When C2ClNO (P-1) (at 6 GPa) is calculated with rVV10, the lowest optical phonon frequency at Γ (imaginary shown as negative) is 106.6 cm⁻¹.
When Y$_2$WN$_4$ (Fddd, orthorhombic) (lattice parameters set to La$_2$WN$_4$ values) is calculated with r²SCAN+D3(BJ), the lowest optical phonon frequency at Γ (imaginary shown as negative) is -53.26 cm⁻¹, the one-third of the trace of the high-frequency dielectric tensor is 6.036 and the n$_{avg}$ (long-wavelength limit, mean over directions) is 2.457.
We ran DFT-PBEsol on B$_4$N$_2$PAs (P3m1, trigonal) (under 3 GPa pressure) and found that its lowest optical phonon frequency at Γ (imaginary shown as negative) is 128.1 cm⁻¹.
When CrHfWN3 (P3m1) (on the lattice of CrTiWN3) is calculated with DFT (r2SCAN), the lowest optical phonon frequency at Γ (imaginary shown as negative) is 127.0 cm⁻¹.
When Nb$_2$Pd (I4/mcm, tetragonal) is calculated with DFT (r2SCAN), the lowest optical phonon frequency at Γ (imaginary shown as negative) is 77.88 cm⁻¹.
We ran DFT (r2SCAN) on AgGa$_3$As$_2$Se$_2$ (P$\bar{4}$m2, tetragonal) ((110) in-plane biaxial strain of +1.2%) and found that its lowest optical phonon frequency at Γ (imaginary shown as negative) is 31.40 cm⁻¹.
When rutile MoO2 (P42/mnm) (+2.4% shear strain between [110] and [001]) is calculated with DFT (r2SCAN), the lowest optical phonon frequency at Γ (imaginary shown as negative) is 160.0 cm⁻¹.
When V4Co4SiGe3 (P-43m) is calculated with hybrid DFT (HSE06), the lowest optical phonon frequency at Γ (imaginary shown as negative) is 151.2 cm⁻¹.
We ran HSE12 on KNaTeBr$_4$Cl$_2$ (C2, monoclinic) and found that its lowest optical phonon frequency at Γ (imaginary shown as negative) is 21.01 cm⁻¹.
When PdNi$_2$Ga (P4/mmm, tetragonal) is calculated with DFT-PBEsol, the lowest optical phonon frequency at Γ (imaginary shown as negative) is 126.0 cm⁻¹.
When BaSr$_2$CdTe$_4$ (Cmmm, orthorhombic) is calculated with BLYP, the lowest optical phonon frequency at Γ (imaginary shown as negative) is -25.14 cm⁻¹.
When ScTiN (P$\bar{6}$m2, hexagonal) (lattice parameters set to ScZrN values) is calculated with hybrid DFT (HSE06), the lowest optical phonon frequency at Γ (imaginary shown as negative) is 70.24 cm⁻¹.
When Zr5Zn (P-62m) (+2.25% shear strain between [1-100] and [11-20]) is calculated with DFT-PBEsol, the lowest optical phonon frequency at Γ (imaginary shown as negative) is 66.33 cm⁻¹.
When Ba$_2$Y$_2$LiAg$_3$ (I4mm, tetragonal) (uniaxially strained by -1.5% along [001]) is calculated with hybrid DFT (HSE06), the lowest optical phonon frequency at Γ (imaginary shown as negative) is 46.06 cm⁻¹.
We ran DFT-PBEsol on HfNb$_2$O$_7$ (Pa$\bar{3}$, cubic) and found that its lowest optical phonon frequency at Γ (imaginary shown as negative) is 46.35 cm⁻¹, its one-third of the trace of the high-frequency dielectric tensor is 3.499, its n$_{avg}$ (long-wavelength limit, mean over directions) is 1.871 and its n$_e$ − n$_o$ is 0.000.
We ran DFT (r2SCAN) on Mg$_4$RhCu (I422, tetragonal) (sheared by +4.5% between the [110] and [001] axes) and found that its lowest optical phonon frequency at Γ (imaginary shown as negative) is 98.23 cm⁻¹.